compound & symmetry & system & functional & result \\
\hline
Ru5NiSi6 & C2/m & - & DFT (PBEsol) & electronic density of states near the Fermi level (within about 0.4 eV) 0.434 states/eV per atom \\
Ni$_{2}$Si$_{3}$SnSr$_{2}$ & Cm & uniaxial [100] strain of +1.5% & HISS & electronic density of states near the Fermi level (within about 0.4 eV) 0.295 states/eV per atom; elastic strain energy 1.569 meV/atom; uniaxial stress (tension positive) 1.707 GPa \\